crystal & space group & theory & spin magnetic moment μ_S on the europium atom [μ_B] \\
\hline
K2EuGeSe5 & P21/c, #14 & PBE0 & 6.93 \\